Calculated properties

Q: What does MACE-MPA-0 (machine-learned potential) give for Ba3La6CoNi2 (space group P-31m, trigonal)?
A: The c44 is 3.76 GPa, the ν_H is 0.400, the isotropic aggregate V_P is 2.093 km s⁻¹, the v_t (polycrystal) is 0.853 km s⁻¹ and the elastic Debye temperature θ_D is 86.05 K.

Q: What does SevenNet-l3i5 (machine-learned potential) give for Ir3Ge (space group Pm-3m, cubic)?
A: The formation energy per atom is -0.03 eV/atom.